{"formula": "HfO2/Si(001) interface", "case": "O atom (bonded to 1 P at 1.66 Å and 1 Si at 1.68 Å with an angle of 148°; bonded to the added P; at the interface) at a Si dangling bond (backed by two Si and one O) with P in place of the Si (charge 0; 0.4 Å into the Si from the interface) in a stack", "xc": "HSE06 hybrid DFT", "remark": "one small model of the interface", "ground-state O partial charge from intrinsic atomic orbitals [e]": -0.85}
{"formula": "reaction Al(C2H5)3* → Al(C2H5)2* + C2H5* on Al-terminated γ-TiAl(110) precovered with 6.6 I per nm²", "case": "supercell area of 1.37 nm²", "xc": "harmonic transition-state theory on r2SCAN+rVV10//rev-vdW-DF2", "remark": "the same calculation in rev-vdW-DF2 missed its lab check on clean surfaces' barriers; the surface itself rearranges; may include a further rebuilding of the surface; only an estimate, as no saddle converged; the slab's lower magnetic state isn't used; may be too fast, as any rise to the separated fragments isn't counted", "lg(k_fwd/s⁻¹) at 200 °C": -5.7, "lg(k_fwd/s⁻¹) at 300 °C": -2.9, "lg(k_fwd/s⁻¹) at 400 °C": -0.9, "decadic logarithm of the reactive sticking coefficient at 300 °C in the absence of blocking by the layer": -14.2}